Calculated properties

Ti2Mn4AlSi [P4/mmm]; r2SCAN meta-GGA (remark: the magnetic order is undecided); largest atomic moment 2.75 μB; magnetisation 0.87 T; size of the spin polarisation at Fermi level 17 %